DFT results

With HSE06, we obtain for a Ba_In center in zinc blende indium(III) phosphide a nearest-neighbour distance dNN of Ba (neighbour: P), charge +1 of 2.96 Å, a Δr(Ba) from the lattice site, q = +1 of 1.19 Å, a nearest-neighbour distance dNN of Ba (neighbour: P), charge 0 of 2.88 Å, a Δr(Ba) from the lattice site, q = 0 of 1.02 Å, a nearest-neighbour distance dNN of Ba (neighbour: P), charge -1 of 2.90 Å and a Δr(Ba) from the lattice site, q = -1 of 0.84 Å.